{"compound": "rhombohedral Al5P3Bi2", "space_group": "R3m", "system": "constrained to the Al5P3Sb2 lattice", "method": "DFT (LDA)", "density of states N(E) averaged over approximately EF ± 0.2 eV [states/eV per atom]": 0.096}
{"compound": "rhombohedral Be2CdZn2S5", "space_group": "R3m", "system": "(11-20)-plane biaxial strain: +1%", "method": "DFT-HSE06", "lowest q = 0 optical phonon frequency ν_opt (minus sign if imaginary) [1/cm]": 45.04}
{"compound": "Co3Si", "space_group": "Pm-3m", "method": "PET-OMat-S (machine-learned potential)", "Γ-point frequency of the computational cell's topmost phonon branch [1/cm]": 342.7}
{"compound": "trigonal RbCu3TeSe", "space_group": "P3m1", "method": "DFT-r2SCAN", "remark": "without LO-TO splitting", "maximum zone-center phonon frequency (no LO-TO splitting) [1/cm]": 314}
{"compound": "tetragonal Li2AgPSe4", "space_group": "I-42m", "method": "DFT-r2SCAN", "ΔHf [eV atom⁻¹]": -0.65}
{"compound": "YMoN3", "space_group": "Ama2", "method": "DFT-HSE06", "ΔHf [eV atom⁻¹]": -0.93}
{"compound": "Sr4As2ClBr", "space_group": "P2/m", "method": "DFT-r2SCAN", "lattice parameter a [Å]": 7.718, "lattice parameter b [Å]": 4.534, "cell parameter along the c axis [Å]": 7.853, "crystal density [g/cc]": 3.955, "average distance from each atom to its closest neighbor [Å]": 3.120, "angle between the a and c axes of the conventional cell [deg]": 109.8}
{"compound": "Rh2CuAl3", "space_group": "P-3m1", "method": "DFT-PBEsol", "lowest q = 0 optical phonon frequency ν_opt (minus sign if imaginary) [1/cm]": 108.5}